Computed values

formula  symmetry  functional  shear modulus μ [GPa]  elastic modulus (E) [GPa]
Ge2N3H  Cmc21  r²SCAN  69  157
Ba4Pd3  I-43d  r²SCAN  11  29
Cd3SeS2  #43  r²SCAN  16  45
TiGeSi  #43  r²SCAN  107  254
ordered Cd0.6Zn0.4Te0.2S0.8  #44  r2SCAN+rVV10  21  56
YGe2  #65  GGA-PBEsol  32  86
Cr4Zr2Si5  #72  r²SCAN  109  254
MgP2  P43212  r²SCAN  25  65
MoTiN2  #194  r²SCAN  138  363
Pb3TlY2  #65  r²SCAN  22  59
CoWSi  #62  r²SCAN  134  346
WNbO5  #2  r2SCAN+U  77  189
ordered Sr0.5Ca0.5AlSiN3  #1  r²SCAN  100  251
InAg3F7  #15  r2SCAN+rVV10  9  26
Pa3Si  #221  r²SCAN  62  158
GaTa2  #136  r²SCAN  105  266
Sn2Pd3Sb  #63  r2SCAN+rVV10  32  87
MnPt4  I4/m  r²SCAN  74  199
W5Ta4  #139  r²SCAN  92  247
AuLa3Si3  #44  GGA-PBEsol  31  83
Ca9Ge5  #176  r²SCAN  26  65
Zn4MgY3  #123  r2SCAN+rVV10  37  93
WGeAs  C2/m  r²SCAN  113  276
TaZr3N4  #221  r²SCAN  155  394
Ti2TaPt5  Ibam  r²SCAN  82  218
Zn3Rh4Sb  #139  r²SCAN  85  222
ordered Ba0.5Ca0.5TiO3  #38  r²SCAN  59  148
Sc5Hf5Si6  Amm2  r²SCAN  93  222
Rh5Mg2U  #139  r²SCAN  75  195
orthorhombic Sr2Si  -  r2SCAN+rVV10  19  48
PbY2O  #122  r²SCAN  28  73
BiIn8As7  #216  r2SCAN+rVV10  26  68